According to r2SCAN meta-GGA, K2LaIO6 (P-31c, No. 163) has a formation energy from the elements of -1.79 eV per atom.

At the PBEsol+DMFT at 600 K, paramagnetic level, cesium manganese iodide (P63/mmc, No. 194) shows a largest equal-time local moment ⟨m_z²⟩^(1/2) from dynamical mean-field theory (DMFT) of 4.85 Bohr magnetons, a max. long-lived local moment mz (DMFT, PM phase) of 4.8 Bohr magnetons and a paramagnetic bandgap Eg calculated with DMFT of 3.6 eV.

At the r²SCAN+rVV10 level, TiZn (P4/mmm, No. 123) shows a bulk elastic modulus of 120 GPa.

According to HSE06 hybrid DFT, KAgSe (P4/nmm, No. 129) has a computed smallest direct gap of 1.42 eV.

According to GGA-PBE, gadolinium diboride (P6/mmm, No. 191) has a volumetric mass density of 8.00 g/cm³, a cohesive energy per atom of 5.87 eV per atom and a D(EF) of 0.45 per eV per atom. In experiments on it, the density is 7.92 g/cm³ (hexagonal).

At the r2SCAN meta-GGA level, Be5As2Se2 (P-4m2) shows an average volume per atom of 15.8 Å3/atom.

According to GGA-PBE, YHgF3 (Pm-3m, No. 221) has a formation energy from the elements of -3.13 eV per atom.

According to r²SCAN+U, BaMnO2 (Cmce, No. 64) has a formation energy from the elements of -2.43 eV per atom.